Computed values

diffusion of the Cu vacancy along the metastable form of the coincidence interface of Al-terminated θ-CuAl2(001) with N-terminated WC-type TaN(0001), 3:15 coincidence cell, rotation angle 15°, TaN strained by 0.1% and -3.7%
functional: RPBE
remark: the same calculation in r2SCAN missed its lab check; an idealized interface; the clean interface may be only metastable; a lower structure may exist
segregation energy from the same defect in bulk CuAl2 (negative if bound): -0.71 eV

diffusion of the Cu vacancy along the (211) twin boundary in θ-CuAl2
functional: DFT (r2SCAN)
remark: not checked against measurements
segregation energy from the same defect in bulk CuAl2 (negative if bound): -0.34 eV